With PBEsol, we obtain for the (001) surface of LiUN2 [I41/amd] (16.5 Å film) a magnetic moment of 0.25 μB/atom. Calculations on Nb₃MoCoNiCu₂ [Pmm2, #25] with HSE06 yield a magnetic moment of 0.02 μB/atom. Calculations on a (001)-oriented slab of VPt₃ (about 9 Å thick ({0001} on the underlying hexagonal axes), with Ni for the outermost Pt) with r²SCAN (remark: doubtful) yield a magnetic moment of 0.14 μB/atom. Calculations on Eu₂PBr [R3̄m, #166] with PBEsol yield a magnetic moment of 3.48 μB/atom. Calculations on Co₄Pt₅Ni (110) [P4/mmm, #123] (5.7 Å film) with HSE06 (remark: doubtful: the cells may be in different spin or electronic states, so their differences needn't come from the stated change) yield a magnetic moment of 1.24 μB/atom. With PBEsol, we obtain for Cr₈Ru (110) [I4/mmm, #139] (6.0 Å film) (remark: doubtful) a magnetic moment of 0.01 μB/atom. Calculations on MnPt₃O₈ [R3̄m, #166] with HSEsol (remark: not the ground state) yield a magnetic moment of 0.25 μB/atom. With r²SCAN, we obtain for TbNi₂Ge₂ [I4/mmm, #139] a magnetic moment of 1.25 μB/atom.